formula	system	functional	remark	activation energy barrier (E_a) [eV]	reverse barrier height with respect to the products in their adsorbed state [eV]	ΔE‡_overall, largest rise from any state to a subsequent one, desorption step included [eV]
amorphous SiO2 with 4.1×10¹⁴ OH/cm²	reaction O-H* + O-ZnCl* → (O)2Zn* + HCl (later ligand exchange; following O-H* + ZnCl2 → O-ZnCl* + HCl; the grafted Zn is bonded to one O and one OH of the surface), 1.45 nm² cell	rev-vdW-DF2//r2SCAN+rVV10	r2SCAN+rVV10 missed its lab check on barriers; a lower path may exist; may be largely strain; one patch of a glass that a learned potential made; the saddle may be that of another motion	1.55	0.20	1.87